First-principles data

At the DFT (r2SCAN) level, Sr3O2(SO4) (P-1, No. 2) shows a crystallographic density D_x of 4.42 g cm⁻³, a formation energy with respect to competing phases of 47 meV/atom and a cohesive energy per atom of 5.14 eV/atom.